When Sb4O4SeS (Pm) is calculated with r2SCAN+D4, the conduction-band effective mass is 0.77 m0. When Pb2MgSSe2 (Imm2) is calculated with HSE06 hybrid DFT, the conduction-band effective mass is 0.22 m0. When Be2CdZnS4 (P3m1) is calculated with HSE06 hybrid DFT, the conduction-band effective mass is 0.33 m0. We ran WC on Cd2PCl2 (C2/m) and found that its conduction-band effective mass is 0.33 m0. When NaLi2H3I2ClBr3 (P1) is calculated with PBEsol+D3 (remark: doubtful), the conduction-band effective mass is 0.37 m0. We ran r2SCAN meta-GGA on GeHfO3 (P21/m) (remark: doubtful) and found that its conduction-band effective mass is 0.82 m0. We ran DFT-LDA on Li2TlGaTe4 (I-4) (remark: doubtful) and found that its conduction-band effective mass is 0.18 m0. When LiLuSTe (P3m1) is calculated with DFT (PBEsol), the conduction-band effective mass is 0.67 m0.